First-principles data

Calculations on SnVAs₂ [Cm] with r2SCAN+rVV10 yield a calculated energy gap of 0.0 eV.